| compound | case | method | d(Cl–Nb) [angstrom] | d(Cl–Al_surf) [angstrom] | vertical distance above the highest heavy atom of the adsorbate-free surface [angstrom] |
|---|---|---|---|---|---|
| clean NiAl(110) surface | Cl atom (bonded to Nb, and to Al of the surface; one of 4 alike) of intact adsorbed NbCl5, surface coverage 1.08 nm⁻² | r²SCAN+rVV10 | 2.53 | 2.32 | 2.5 |